Task: estimate the r2SCAN ΔSCF on r2SCAN+rVV10 geometries result for a surface Si atom (bonded to H and 3 O; 1.4 Å below the adsorbate-free surface's top heavy atom) beside reacted Si2H6 (split into H5Si2 (on O) and H (on Si)) on amorphous SiO2 after drying, with 1.4 free OH/nm² and exposed, strained Si centers (surface coverage 0.69 nm⁻²) (remark: its lab check passed, but had no case like this; one small patch, and a learned potential made the glass; the surface is metastable, as it has a lower form; other products may be lower).
Answer: BE(Si 2p3/2) relative to E_vac of the surface prior to adsorption (single-line experimental calibration) 108.52 eV, binding energy offset of the silicon 2p3/2 photoemission peak from the substrate's own peak -0.29 eV, initial-state contribution to the Si 2p3/2 core-level shift relative to the substrate peak -0.35 eV and screening component of the substrate-referenced silicon 2p3/2 binding-energy shift 0.06 eV

Q: What does HSE06 ΔSCF on r2SCAN+rVV10 geometries give for a surface Si atom (bonded to 3 Si, and to F of the adsorbate; 1.3 Å below the adsorbate-free surface's top heavy atom) beside reacted ClF3 (split into Cl (on Si) and 3 × F (on Si)) on 2×1-reconstructed Si(100) slab with both atoms of every dimer singly H-terminated (surface coverage 0.85 nm⁻²) (remark: other products may be lower)?
A: The BE(Si 2p3/2) relative to E_vac of the surface prior to adsorption (single-line experimental calibration) is 105.04 eV and the binding energy offset of the silicon 2p3/2 photoemission peak from the substrate's own peak is 1.13 eV.

Task: estimate the PBEsol ΔSCF on r2SCAN+rVV10 geometries result for a surface Si atom (bonded to 3 Co and Si, and to N of the adsorbate; 0.1 Å above the adsorbate-free surface's top heavy atom) beside reacted SiH(NMe2)3 (split into C6H18N3Si (on Co and Si) and H (on Co)) on clean CoSi2(111) surface with Si–Co–Si trilayer termination (surface coverage 0.91 nm⁻²) (remark: its lab check passed, but had no case like this; other products may be lower).
Answer: BE(Si 2p3/2) relative to the Fermi edge with single-line experimental calibration 99.75 eV and binding energy offset of the silicon 2p3/2 photoemission peak from the substrate's own peak 0.17 eV

Task: estimate the r2SCAN ΔSCF on r2SCAN+rVV10 geometries result for a surface Si atom (bonded to 4 Ni and Si, and to C of the adsorbate; 0.2 Å above the adsorbate-free surface's top heavy atom; one of 2 alike) beside intact adsorbed C2H2 on clean (010)-oriented NiSi surface (Pnma convention, b shorter than a and c) (surface coverage 0.89 nm⁻²) (remark: its lab check passed, but had no case like this; the thin slab distorts; the surface is metastable, as it has a lower form).
Answer: BE(Si 2p3/2) relative to the Fermi edge with single-line experimental calibration 99.21 eV, binding energy offset of the silicon 2p3/2 photoemission peak from the substrate's own peak -0.36 eV, initial-state contribution to the Si 2p3/2 core-level shift relative to the substrate peak -0.48 eV and screening component of the substrate-referenced silicon 2p3/2 binding-energy shift 0.12 eV